DFT results

## monoclinic Ti7MoS24 [Cm]
HSE06 results
calculated band gap: 0.88 eV

## double perovskite Ba2MgTeO6
r2SCAN+rVV10 results
calculated band gap: 2.96 eV

## tetragonal ZnBeGe2N4 [I-4]
r2SCAN+rVV10 results
calculated band gap: 2.91 eV

## ErPt [Pnma]
r2SCAN results
remark: 4f levels left out
calculated band gap: 0.00 eV

## orthorhombic ordered Sn0.25Ge0.75O2 [Immm]
HSE06 results
calculated band gap: 3.28 eV

## orthorhombic Al2SnO5 [Cmcm]
HSE06 results
calculated band gap: 5.10 eV

## monoclinic FeO [C2/c]
r2SCAN+U+rVV10 results
calculated band gap: 1.79 eV

## cubic Pr3CdN [Pm-3m]
HSE06 results
remark: 4f levels left out
calculated band gap: 0.00 eV